{"compound": "RbLi6(BO3)2F", "space_group": "Pnma", "method": "r²SCAN shifted to the HSE06 gap", "refractive index at 589 nm for light polarized along a": 1.56, "n (E ∥ b, λ = 589 nm)": 1.51, "refractive index for 589 nm light polarised parallel to the c-axis": 1.54}
{"compound": "trigonal LiScVCl6 (lithium scandium vanadium chloride)", "space_group": "P-31c, trigonal", "method": "r²SCAN+U shifted to the HSE06 gap", "n(E ⊥ c) at 589 nm": 1.91, "refractive index for 589 nm light polarised parallel to the c-axis": 1.84}
{"compound": "LaBiO3", "space_group": "R-3", "method": "r²SCAN shifted to the HSE06 gap", "n(E ⊥ c) at 589 nm": 2.25, "refractive index for 589 nm light polarised parallel to the c-axis": 2.21}
{"compound": "triclinic Zn2(BO3)(OH)·H2O", "space_group": "P1, triclinic", "method": "r²SCAN+rVV10 shifted to the HSE06 gap", "refractive index at 589 nm at 8° to the c axis": 1.52, "refractive index n for 589 nm light polarised nearly perpendicular to (010)": 1.57, "index of refraction at 5° to the a-axis for a wavelength of 589 nm": 1.59}
{"compound": "orthorhombic Cl1 Cu2 H3 O3", "space_group": "Pnma, orthorhombic", "expt.": "refractive index = 1.86 (atacamite, at 589 nm)", "method": "r²SCAN shifted to the HSE06 gap", "refractive index at 589 nm for light polarized along a": 1.85, "n (E ∥ b, λ = 589 nm)": 1.92, "refractive index for 589 nm light polarised parallel to the c-axis": 1.82}
{"compound": "monoclinic ordered Hg0.5Zn0.5S", "space_group": "Cm, monoclinic", "method": "r²SCAN shifted to the HSE06 gap", "n (E ∥ b, λ = 589 nm)": 2.72, "index of refraction at 3° to the a-axis for a wavelength of 589 nm": 2.77, "refractive index n for 589 nm light polarised almost normal to the a–b plane": 2.86}
{"compound": "tetragonal C4H12Cl2CuN20", "space_group": "P4nc, tetragonal", "method": "r²SCAN+rVV10 shifted to the HSE06 gap", "n(E ⊥ c) at 589 nm": 1.73, "refractive index for 589 nm light polarised parallel to the c-axis": 1.67}
{"compound": "monoclinic PbCdMn2Br8 (lead cadmium manganese bromide)", "space_group": "P2/m, monoclinic", "method": "r²SCAN+U+rVV10 shifted to the HSE06 gap", "refractive index at 589 nm at 41° to the c axis": 2.15, "index of refraction at 42° to the a-axis for a wavelength of 589 nm": 2.16, "n (E ∥ b, λ = 589 nm)": 2.17}